Ba2PdThO6 [R-3] | G0W0 from r2SCAN, before the exciton | calculated G0W0 band gap without excitonic effects: 3.46 eV
orthorhombic CaPbO3 | G0W0 from r2SCAN, before the exciton | calculated G0W0 band gap without excitonic effects: 1.93 eV
Ba2PdO3 [Immm] | G0W0 from r2SCAN, before the exciton | calculated G0W0 band gap without excitonic effects: 1.76 eV
Rb4NaGeO3(NH)(NH2) [P-1] | G0W0 from r2SCAN, before the exciton | calculated G0W0 band gap without excitonic effects: 4.44 eV